Calculated properties

We ran r2SCANh on Pb8Zr7MoO24 in Pm-3m and found that its net moment is 0.00 μB/atom.
We ran HSE06 hybrid DFT on ScInSe2 in R-3m and found that its net moment is 0.00 μB/atom.
When CsK3 in P63/mmc is calculated with r2SCAN+rVV10 (remark: the magnetic order is undecided), the net moment is 0.12 μB/atom.
We ran r2SCAN meta-GGA on ZrHf$_{5}$N$_{6}$ in P6$_{3}$/mmc and found that its net moment is 0.00 μB/atom.